Computed values

Crystal  Case  Method  Remark  Core-level In 3d binding-energy shift (relative to its element's mean in the defect-free film) [eV]
a-InGaZnO (In:Ga:Zn = 1:3:2)  In atom (with a share of the trapped electrons; neighbours O at 2.27, 2.31, 2.38 and 2.49 Å; nearest metal Ga at 2.88 Å; 3.28 Å from the defect) at an O vacancy holding one H (charge -1; as H on metal; the missing O was bonded to 3 Ga and 1 Zn; nearest metals Ga at 2.0 Å, Ga at 2.2 Å, Ga at 2.4 Å, Zn at 2.4 Å and Ga at 3.0 Å)  r2SCAN ΔSCF  not checked against measurements; a learned potential made the glass; it may ionize in a larger cell; metals trap two of the electrons, and in HSE06 such forms are almost never as stable as charge +1; includes a lasting rearrangement of the glass; without the cell's charged background, about 0.2 eV higher per unit of positive charge  -0.77